First-principles data

Y4Rh3Bi8 (space group P-4m2), neutral Rh-on-Bi antisite (site 3 of 4), 30-atom cell; optB88-vdW; DOS within ~0.4 eV of E$_{F}$ 0.742 states/eV per atom
W2Cr2CN3 (space group P-6m2), B substituting for C, 1 in 4; HSE06 hybrid DFT; DOS within ~0.4 eV of E$_{F}$ 0.392 states/eV per atom
Li$_{2}$CaZrAs$_{4}$ (space group P4mm); DFT-LDA; DOS within ~0.4 eV of E$_{F}$ 0.265 states/eV per atom
Mg2In3MnS8 (space group R-3m), Ga substituting for Mg, 1 in 4; r2SCAN meta-GGA; DOS within ~0.4 eV of E$_{F}$ 0.128 states/eV per atom; electron spin polarization in an energy window around E$_{F}$ 99.91 %; total spin magnetic moment of the cell 9 μ_B; largest local spin magnetic moment μ$_{spin}$ 4.375 μ_B